DFT results

- an O vacancy with added F near the interface of amorphous Al2O3 on amorphous SiO2, 0.6 Å into the amorphous Al2O3 from interface 1: hybrid DFT (HSE06) (remark: one site in one model; the glass itself may hold the carrier; includes a wider rearrangement of the stack; an unsure charge correction; this method missed its lab check) E(+1/-1) − E_V, with E_V of amorphous Al2O3 4.65 eV